Computed values

DFT-LDA predicts that a stack of α-In2Se3 (fourfold side up), α-In2Se3 (fourfold side down) and α-In2Se3 (fourfold side down) (bottom to top) in AcBbA BcCaB CaAbC stacking (stacking listed bottom to top, anions in uppercase) (remark: not checked against measurements; rough, as the gap is nearly or fully closed) has a Δz between the facing atomic planes of layers 1 and 2 (bottom layer = 1) of 2.883 angstrom and a Δz between the facing atomic planes of layers 2 and 3 (bottom layer = 1) of 2.749 angstrom.
optB86b-vdW predicts that 6 ML WS2 with layer sequence (AbA)(BcB)(CaC)(AbA)(BcB)(CaC) (stacking listed bottom to top, anions in uppercase) (remark: not checked against measurements) has a Δz between the facing atomic planes of layers 1 and 2 (bottom layer = 1) of 3.067 angstrom, a Δz between the facing atomic planes of layers 2 and 3 (bottom layer = 1) of 3.065 angstrom, a Δz between the facing atomic planes of layers 3 and 4 (bottom layer = 1) of 3.065 angstrom, a Δz between the facing atomic planes of layers 4 and 5 (bottom layer = 1) of 3.065 angstrom and a Δz between the facing atomic planes of layers 5 and 6 (bottom layer = 1) of 3.067 angstrom.
DFT-LDA gives a 5-layer stack of MoS2 in AbA CaC BcB CaC AcA stacking (sites lettered from the bottom, anions in capitals) (remark: not checked against measurements) a Δz between the facing atomic planes of layers 1 and 2 (bottom layer = 1) of 2.894 angstrom, a Δz between the facing atomic planes of layers 2 and 3 (bottom layer = 1) of 2.898 angstrom, a Δz between the facing atomic planes of layers 3 and 4 (bottom layer = 1) of 2.899 angstrom and a Δz between the facing atomic planes of layers 4 and 5 (bottom layer = 1) of 2.925 angstrom.
DFT-LDA predicts that a 5-layer stack of BN in Ab Bc Cb Ac Cb stacking (stacking listed bottom to top, anions in uppercase) (remark: not checked against measurements) has a Δz between the facing atomic planes of layers 1 and 2 (bottom layer = 1) of 3.228 angstrom, a Δz between the facing atomic planes of layers 2 and 3 (bottom layer = 1) of 3.260 angstrom, a Δz between the facing atomic planes of layers 3 and 4 (bottom layer = 1) of 3.229 angstrom and a Δz between the facing atomic planes of layers 4 and 5 (bottom layer = 1) of 3.224 angstrom.
r2SCAN+rVV10 gives a 3-layer stack of H-MoTe2 in AbA CaC AcA stacking (stacking listed bottom to top, anions in uppercase) a Δz between the facing atomic planes of layers 1 and 2 (bottom layer = 1) of 3.569 angstrom and a Δz between the facing atomic planes of layers 2 and 3 (bottom layer = 1) of 3.527 angstrom.
rev-vdW-DF2 predicts that a 3-layer stack of WSi2N4 in AbBcBbA BcCaCcB CaAbAaC stacking (stacking listed bottom to top, anions in uppercase) (remark: not checked against measurements) has a Δz between the facing atomic planes of layers 1 and 2 (bottom layer = 1) of 2.997 angstrom and a Δz between the facing atomic planes of layers 2 and 3 (bottom layer = 1) of 2.997 angstrom.
optB86b-vdW gives 8 ML WSe2 in the AbA BcB CaC AbA BcB CaC AbA BcB stacking arrangement (stacking listed bottom to top, anions in uppercase) (remark: not checked against measurements) a Δz between the facing atomic planes of layers 1 and 2 (bottom layer = 1) of 3.198 angstrom, a Δz between the facing atomic planes of layers 2 and 3 (bottom layer = 1) of 3.198 angstrom, a Δz between the facing atomic planes of layers 3 and 4 (bottom layer = 1) of 3.198 angstrom, a Δz between the facing atomic planes of layers 4 and 5 (bottom layer = 1) of 3.199 angstrom, a Δz between the facing atomic planes of layers 5 and 6 (bottom layer = 1) of 3.198 angstrom and a Δz between the facing atomic planes of layers 6 and 7 (bottom layer = 1) of 3.197 angstrom.
rev-vdW-DF2 predicts that a 5-layer stack of InSe in AbbA CaaC AbbA CaaC AbbA stacking (sites lettered from the bottom, anions in capitals) (remark: not checked against measurements) has a Δz between the facing atomic planes of layers 1 and 2 (bottom layer = 1) of 3.012 angstrom, a Δz between the facing atomic planes of layers 2 and 3 (bottom layer = 1) of 3.008 angstrom, a Δz between the facing atomic planes of layers 3 and 4 (bottom layer = 1) of 3.008 angstrom and a Δz between the facing atomic planes of layers 4 and 5 (bottom layer = 1) of 3.012 angstrom.
DFT-LDA gives a stack of α-In2Se3-type Ga2Se3 (fourfold side up), α-In2Se3-type Ga2Se3 (fourfold side down) and α-In2Se3-type Ga2Se3 (fourfold side up) (bottom to top) in AcBbA BcCaB CbAaC stacking (sites lettered from the bottom, anions in capitals) (remark: not checked against measurements) a Δz between the facing atomic planes of layers 1 and 2 (bottom layer = 1) of 3.099 angstrom and a Δz between the facing atomic planes of layers 2 and 3 (bottom layer = 1) of 2.977 angstrom.
DFT-LDA gives a mirror-symmetric WS2/MoS2/WS2 trilayer in the AbA/BcB/AbA configuration (bottom-up stacking notation, uppercase anions, strained into a commensurate 1×1 cell) (remark: not checked against measurements) a Δz between the facing atomic planes of layers 1 and 2 (bottom layer = 1) of 2.910 angstrom and a Δz between the facing atomic planes of layers 2 and 3 (bottom layer = 1) of 2.910 angstrom.
optB86b-vdW predicts that 4 ML MoSe2 with layer sequence (AbA)(BcB)(AbA)(BaB) (stacking listed bottom to top, anions in uppercase) (remark: not checked against measurements) has a Δz between the facing atomic planes of layers 1 and 2 (bottom layer = 1) of 3.166 angstrom, a Δz between the facing atomic planes of layers 2 and 3 (bottom layer = 1) of 3.168 angstrom and a Δz between the facing atomic planes of layers 3 and 4 (bottom layer = 1) of 3.173 angstrom.
DFT-LDA predicts that a 3-layer stack of GaS in AbbA BccB AbbA stacking (stacking listed bottom to top, anions in uppercase) (remark: not checked against measurements) has a Δz between the facing atomic planes of layers 1 and 2 (bottom layer = 1) of 3.016 angstrom and a Δz between the facing atomic planes of layers 2 and 3 (bottom layer = 1) of 3.016 angstrom.
rev-vdW-DF2 gives a 3-layer stack of MoSi2N4 in AbBcBbA BaAcAaB AbBcBbA stacking (sites lettered from the bottom, anions in capitals) (remark: not checked against measurements) a Δz between the facing atomic planes of layers 1 and 2 (bottom layer = 1) of 2.894 angstrom and a Δz between the facing atomic planes of layers 2 and 3 (bottom layer = 1) of 2.894 angstrom.